A Mn-for-Si substitution (Mn_Si) in 4H-CSi (+1 charge state with 2 unpaired electrons, at the Si k site of the 4H polytype) was studied in PBEsol (partly with r²SCAN force constants) + T-matrix (remark: not checked against measurements; the defect's scattering is probably a little low; a charged defect's resonance can depend on the cell's size; leaves out scattering by the defect's spin or reorientation; from a small supercell, whose images affect the defect strongly), where its minimum resonant phonon-scattering frequency, sharp or broad, from the phase shifts δ(ω) equals 6.2 THz.
A surface Co atom (bonded to 7 Si, and to I of the adsorbate; 0.5 Å below the adsorbate-free surface's top heavy atom; one of 2 alike) beside intact adsorbed TiI4 on bare CoSi2(111), ending in a Si-Co-Si trilayer (coverage 0.91 per nm²) was studied in RPBE ΔSCF on r²SCAN+rVV10 geometries (remark: its lab check passed, but had no case like this; partly dissociated, with a bond stretched by over 18%; at best metastable, as a reacted form is lower), where its ΔBE(Co 2p3/2) vs. the substrate peak equals -0.22 eV.
Within r²SCAN, an O atom (bonded to 3 Ga; 3.86 Å from the defect) at interstitial H (charge -1; as H on metal; nearest metals Zn at 1.6 Å, Ga at 1.9 Å, Ga at 2.7 Å, Zn at 2.7 Å and Zn at 3.6 Å) in In-Ga-Zn oxide (amorphous, 1:3:2 metal atomic ratio) (remark: such values missed their lab check; a learned potential made the glass; usually not the lowest form at this charge) is found to have a C_Q (e²qQ/h) of ¹⁷O of 5.46 MHz and a η (EFG) of 0.16.
a free-standing (101) film of 8 cation layers cut from polar orthorhombic (Pca21) Hf0.5Zr0.5O2 (polar axis c, Hf and Zr in alternate planes, with 3 H2O taken up on each face and 1 × (H⁺ taken off on the positive face and H⁺ added on the negative face) per 37 Å² cell) was studied in r²SCAN+rVV10 (remark: not checked against measurements), where its surface stress along the 5.04 Å cell edge (tensile positive) equals 0.74 N/m, its surface stress ⊥ 5.04 Å cell edge (+ tensile, − compressive) equals 1.13 N/m and its abs. shear surface stress (along the 5.04 Å cell axis) equals 0.71 N/m.
the gas-phase abstraction reaction of F atoms with SiHCl3 to give SiCl3 and HF was studied in PBE0-D3(BJ) on a saddle from the learned potential OrbMol-v2 (remark: not checked against measurements; DFT didn't confirm this saddle), where its doublet transition-state energy without ZPE, relative to the free reactants equals -3.8 kJ/mol.
Within r²SCAN, an O atom (bonded to 2 Ga and 2 Zn; 3.82 Å from the defect) at an O vacancy holding one H (charge +1; as H on metal; the missing O was bonded to 2 Ga and 1 Zn; nearest metals Ga at 1.8 Å, Ga at 1.9 Å, Zn at 2.6 Å, Zn at 2.9 Å and Ga at 3.3 Å) in amorphous GaZnO_x (Ga/Zn = 1/1) (remark: such values missed their lab check; a learned potential made the glass; the sign means little, as η is near 1) is found to have a C_Q (e²qQ/h) of ¹⁷O of 2.04 MHz and a η (EFG) of 0.91.
Within PBEsol ΔSCF on r²SCAN geometries, a Ti atom (bonded to 4 N at 2.05 to 2.13 Å and 2 O at 2.14 to 2.21 Å; bonded to the added N; in the electrode's outer plane that the polarization points towards) at interstitial N (1.5 Å outside the electrode's outer plane that the polarization points towards) in a stack of TiN(111)/o-Hf0.5Zr0.5O2/TiN(111) capacitor with 5.6 excess O atoms/nm² (remark: atoms' shifts narrowly missed their lab check; one small model of the interface; the oxide has a head-to-head domain wall; includes a wider rearrangement of the stack) is found to have a Ti 2p3/2 CEBE (zero at E_F, scale calibrated to one measured line) of 455.34 eV, a Ti 2p core-level shift relative to the mean binding energy inside the defect-free electrode of -0.25 eV, a Ti 2p ΔBE (initial-state part, ref. mean BE inside the electrode without the defect) of -0.16 eV and a Ti 2p BE shift due to core-hole screening, relative to the mean line inside the electrode with the defect absent of -0.09 eV.
Within r²SCAN, an O atom (bonded to 4 In; 2.53 Å from the defect) at interstitial H (charge -1; as a hydroxyl; nearest metals In at 2.5 Å, In at 2.6 Å, In at 2.7 Å, In at 2.8 Å and In at 2.9 Å) in amorphous In2O3 (remark: not checked against measurements; a learned potential made the glass; it may ionize in a larger cell; metals trap two of the electrons, and in HSE06 such forms are almost never as stable as charge +1; includes a lasting rearrangement of the glass; without the cell's charged background, about 0.2 eV higher per unit of positive charge; with the core hole its sign may differ) is found to have an initial-state O 1s core-level shift (CLS) from the mean O binding energy in the defect-free film of -0.18 eV and a ΔE_B(O 1s, initial state) with respect to the same site in the defect-free cell of -0.36 eV.
A N-for-O substitution next to the Y vacancy (N_O–V_Y) in bixbyite O3Y2 (charge +4, C1 symmetry, atom: the defect's N, with 3 O and 2 Y as neighbours) was studied in r²SCAN, where its Einstein frequency along the stiffest axis (all other atoms fixed) equals 1234 cm⁻¹, its Einstein-oscillator wavenumber ν̃_E for one atom vibrating along its second-stiffest axis in an otherwise rigid lattice equals 1163 cm⁻¹ and its single-atom vibrational frequency in the softest direction with all other atoms frozen equals 680 cm⁻¹.
InP (F-43m) with N on 3.12% of the P sites (6.1×10²⁰ cm⁻³) (periodic array of neutral dopants, at the undoped r2SCAN+rVV10 lattice) was studied in r²SCAN (remark: not checked against measurements), where its mean stress-free linear lattice strain equals -0.488 %, its (Δa/a)/N_dopant equals -7.96 Å³ and its theoretical strain-induced band-gap shift (dopant lattice strain only) equals 0.085 eV.
Within r²SCAN+rVV10, the reaction O-H* + O-SiI3* → (O)2SiI2* + HI (later ligand exchange; following O-H* + SiI4 → O-SiI3* + HI; the grafted Si is bonded to one O of the surface) on OH-covered a-SiO2 with 4.1 OH nm⁻² (slab model with a 1.45 nm² lateral cell) (remark: this method missed its lab check on barriers; one patch of a glass that a learned potential made) is found to have an E_a of 1.30 eV and an E_b,rev referenced to the adsorbed products of 1.24 eV.
Within PBEsol, a CuInP2S6-type monolayer of CuYP2S6 (relaxed from a polar start, dipole pointing up) (remark: the same calculation in r2SCAN+rVV10 missed its lab check; another form is lower than the polar one) is found to have an upward off-centering of the mobile cation from the layer center of 1.240 angstrom.
ruthenium cluster (5 atoms) on α-phase Al2O3(0001) (fluorinated, 15.3 μ-F per nm²) (minimum-energy configuration found, non-reacted with the surface) was studied in rev-vdW-DF2 (remark: the same calculation in r2SCAN+rVV10 missed its lab check), where its binding energy per atom relative to isolated adatoms (positive = bound) equals 3.52 eV, its detachment energy of one atom to an isolated adatom equals 4.77 eV, its energy per metal atom referenced to the bulk phase of the metal equals 3.51 eV, its energy released per atom on forming the adsorbed cluster from free gas-phase atoms (positive if exothermic) equals 3.64 eV and its E_3 + E_2 − E_N (adsorbed clusters, N the total number of atoms) equals 5.77 eV.
An As-for-N substitution next to a Li-for-Ga substitution (As_N–Li_Ga) in GaN (charge 0, atom: Li with 3 N at 1.91 to 1.94 Å, 1 As at 2.39 Å and 2 Ga at 2.55 Å, part of the defect) was studied in r²SCAN ΔSCF (remark: such values missed their lab check, which had only other elements; HSE06 may give another structure), where its Li 1s binding energy minus that of lithium substituting for gallium in charge state -2 equals 1.86 eV, its initial-state Li 1s binding-energy shift with respect to the Li_Ga defect with charge -2 equals 2.22 eV and its core-hole screening contribution to the Li 1s binding-energy shift with respect to substitutional Li_Ga with charge -2 equals -0.36 eV.
One impact of a neutral 25 eV Cl atom on surface obtained by adding 13.5 F atoms per nm² to pristine Si(100) with tilted dimers in p(2×2) order (along the normal, aimed 0.1 Å from the highest Si atom, closest distance of the line 1.30 Å to F 0.8 Å above the top and 1.50 Å to F 0.6 Å above the top, with the slab at 0 K, depths taken from the host's highest atom, positive beneath, negative above) was studied in r²SCAN molecular dynamics (remark: one trajectory, not a mean), where its ΔE_pot at 0.8 fs equals -0.18 eV, its ΔE_pot at 6.1 fs equals -0.14 eV, its ΔE_pot at 11.5 fs equals 0.69 eV, its ΔE_pot at 17 fs equals 4.67 eV, its ΔE_pot at 23.2 fs equals 13.07 eV and its ΔE_pot at 27.9 fs equals 7.96 eV.
gaseous AlCl(OiPr) (name: chloro(isopropoxo)aluminium) was studied in binary-encounter-Bethe (BEB) theory on G0W0 levels//ωB97X-D3(BJ) (remark: this method missed its lab check), where its maximum total EI cross section equals 16.8 Å².
Within r²SCAN, a Ga atom (bonded to 5 O at 1.85 to 2.01 Å) in amorphous In-Ga-Zn oxide (In:Ga:Zn = 3:1:1) (defect-free, quenched sample 8) (remark: such values missed their lab check; a learned potential made the glass; the sign means little, as η is near 1) is found to have a ⁷¹Ga NMR quadrupolar coupling parameter C_Q of 22.4 MHz and a η (EFG) of 0.94.
Within r²SCAN+rVV10, HfO2:La,Y (Pbcn, cation fractions 3.12% La and 3.12% Y, compensating V_O on 1.56% of O sites) (zero pressure, one Hf30LaYO63 SQS) (remark: not checked against measurements) is found to have an E − E_Pca2_1 of 78.7 meV per formula unit.
Within CCSD(T)//ωB97X-D3(BJ), the gas-phase dissociative ionization e⁻ + Te(NHMe)(NEtMe) → Te(NHMe)⁺ + NEtMe + 2 e⁻ (remark: not checked against measurements; a ground state's spin is unsure) is found to have a thermochemical threshold at 0 K of 9.55 eV.
the reaction Al(CH3)3* → Al(CH3)2* + CH3* on Mo(110) precovered with 2.3 acac per nm² (1.75 nm² cell, acac: acetylacetonate) was studied in RPBE//rev-vdW-DF2 (remark: the layer has a lower arrangement that the search missed), where its energy of the activated complex relative to the reactant in the gas phase equals 1.14 eV.
Within harmonic transition-state theory on rev-vdW-DF2, HfBr2(a) → HfBr(a) + Br(a) on HfN(100)-Hf/N (remark: this method missed its lab check on barriers) is found to have a log10(k_1/s⁻¹), forward step, T = 200 °C of 0.8, a log10(k_1/s⁻¹), forward step, T = 300 °C of 2.9, a log10(k_1/s⁻¹), forward step, T = 400 °C of 4.3 and a 300 °C reverse rate constant per site at unit coverages, log10(k/s⁻¹) of 10.1.
A Hf-for-La substitution next to the O vacancy (Hf_La–V_O) in hexagonal La2O3 in P-3m1, #164 (charge -3, spin 1, on the O site with 4 La at a mean 2.39 Å, about Cs symmetry, nucleus: O with 1 Hf at 2.04 Å and 3 La at 2.43 to 2.61 Å, 2.61 Å from the atom with the most spin) was studied in HSE06 (remark: the ground state is unsure; the sign means little, as η is near 1), where its electric quadrupole interaction constant eQV_zz/h of O-17 equals -1.00 MHz and its quadrupole asymmetry parameter equals 0.90.
Within DD-PBE0 on HSE06 geometries, Co on Ti's site in rutile TiO2 in P42/mnm (charge 0, spin 1/2, about C1 symmetry, nucleus: Ti with 6 O at 1.88 to 2.01 Å, 3.5 Å from the atom with the most spin) (remark: hardly checked against measurements for such a metal; a lower, rearranged state exists) is found to have an isotropic HFCC of titanium-47 of 0.81 MHz and a ⁴⁷Ti anisotropic hyperfine coupling b (A∥ = a + 2b) of 0.02 MHz.
Within HSE06, an O vacancy with added N near the interface of amorphous Al2O3 on amorphous InGa3Zn2O8 (0.7 Å into the amorphous Al2O3 from interface 1) (remark: one site in one model; the passivant doesn't stay bonded at the defect) is found to have a net spin magnetic moment in charge state +5 of 0.00 μ_B, a N–O bond length, the shortest bond of the N atom, in charge state +5 of 1.180 angstrom and a q_IAO(N), charge state +5 of 0.38 e.
Within LAK on r²SCAN geometries, an In atom (bonded to 5 O; 2.63 Å from the defect) at interstitial H (charge -1; as a hydroxyl; nearest metals Ga at 2.3 Å, Zn at 2.4 Å, Zn at 2.5 Å, Zn at 2.6 Å and In at 2.6 Å) in amorphous InGaZnO4 (cooled at 3 K/ps) (remark: such values missed their lab check, which had only other elements; a learned potential made the glass; it may ionize in a larger cell; metals trap two of the electrons, and in HSE06 such forms are almost never as stable as charge +1) is found to have a ¹¹⁵In quadrupole coupling C_Q (eQV_zz/h) of -215 MHz.
Within r²SCAN+rVV10, layered hexagonal (held flat) ZnS with Ca on 33.3% of the cation sites (stress-free, one quasi-random Zn32Ca16S48 cell) (remark: not checked against measurements) is found to have an a-axis lattice constant of 4.216 angstrom and a lattice constant c of 5.686 angstrom.
Within PBEsol, a single Mn adatom at a close-packed step of V(110) (remark: functionals disagree on its spin) is found to have a nearest-neighbor V distance at the step foot of 2.08 angstrom, an atoms-in-molecules (Bader) charge at the step foot of -0.64 e and an absolute Hirshfeld spin moment at the foot of the step of 0.04 μ_B.
Within HSE06-D3(BJ) on r²SCAN+rVV10 geometries, a 180°-rotated stack of monolayer MgBr2 on monolayer SnSe2 with AbC CbA registry (stacking listed bottom to top, anions in uppercase, layers strained to a common in-plane lattice constant) (remark: not checked against measurements) is found to have a ΔV (top vacuum − bottom vacuum) of 41.4 mV.
A Zn atom (bonded to 4 O and 1 H; to 5 O without the defect; 1.91 Å from the defect) at an O vacancy holding two H (charge +2; as one H on metal and a hydroxyl; the missing O was bonded to 2 In and 2 Zn; nearest metals In at 2.1 Å, Zn at 2.1 Å, Zn at 2.4 Å, In at 2.8 Å and Zn at 3.0 Å) in amorphous InZnO_x (In/Zn = 1/2) was studied in r²SCAN (remark: not checked against measurements; a learned potential made the glass; without the cell's charged background, about 0.2 eV higher per unit of positive charge; with the core hole its sign may differ), where its initial-state Zn 1s core-level shift (CLS) from the mean Zn binding energy in the defect-free film equals 0.24 eV and its ΔE_B(Zn 1s, initial state) with respect to the same site in the defect-free cell equals 0.48 eV.
Al(CH3CH(CH2)CH3)2(EtCp)_ads → Al(CH3CH(CH2)CH3)(EtCp)_ads + CH3CH(CH2)CH3_ads on the Al-terminated NiAl (100) surface was studied in harmonic transition-state theory on r²SCAN+rVV10//rev-vdW-DF2 (remark: the same calculation in rev-vdW-DF2 missed its lab check on barriers; an adsorbate's ring lies on the surface, and has nearly left its metal; no saddle was found on the path), where its 300 °C reverse rate constant per site at unit coverages, log10(k/s⁻¹) equals 7.2.
Within HSE06, a P-for-Si substitution next to the O vacancy (P_Si–V_O) in zircon-type O4SiZr (charge 0, spin 1/2, about Cs symmetry, nucleus: Zr with 7 O at 2.15 to 2.29 Å, with the most spin) (remark: hardly checked against measurements for such a metal; much of the isotropic part may be the PAW potential's error; the isotropic part is numerically unsure by about 3 MHz; the orbital term is left out, and may be large; the isotropic part lacks core polarization) is found to have an isotropic component of the ⁹¹Zr hyperfine tensor of 39.5 MHz.
Within LAK with a full core hole on r²SCAN geometries, an O atom (neighbours Ga at 1.81 Å (which has 4 O), Ga at 1.96 Å (5 O), Ga at 2.00 Å (5 O)) in amorphous Ga-Zn oxide (Ga:Zn = 5:1) (defect-free, quenched sample 6, 1 eV broadening, energy scale calibrated to ZnO's measured peak) (remark: not checked against measurements; a learned potential made the glass) is found to have an oxygen K-edge photoabsorption cross section at peak 1 of 3 of 1.28 Mb, an O K-edge absorption cross section at the 2nd of 3 peaks of 0.72 Mb and an O K-edge XANES peak cross-section (peak 3 of 3) of 0.45 Mb.